Compound  System  Functional  Remark  E$_{IS}$ − E(DB⁰) − E(H$_{2}$, gas) [eV]
near-interface Si dangling bond backed by three C, SiO$_{2}$ on the polar faces of 4H-SiC, model 3  0.6 Å into the 4H-SiC from interface 1, the Si face, (0001), of 4H-SiC against SiO2, total charge 0, reaction: Si• + H2 → Si-H + H  r²SCAN+rVV10  one path at one site in one model; the released atom ends up bonded, not free; the reactants have a lower arrangement; the same calculation in HSE06 missed its lab check  0.10